We ran r2SCAN meta-GGA on delafossite AlAgO2 in R-3m, rhombohedral and found that its bulk modulus is 176 GPa.
We ran r2SCAN meta-GGA on Th2BeGa2Si3 in P63/mmc and found that its elastic shear modulus is 48 GPa and its Young modulus is 125 GPa.
We ran r2SCAN meta-GGA on MoZr7N8 in Fm-3m, cubic and found that its magnetic moment is 0.00 μB per atom.
We ran r2SCAN meta-GGA on Sn6Pt2Ni in P-3m1, trigonal and found that its magnetic moment is 0.00 μB per atom.